Sn₃O₄ (P2₁/c, monoclinic)
functional: r²SCAN+U+rVV10
ρ: 6.18 g/cm^3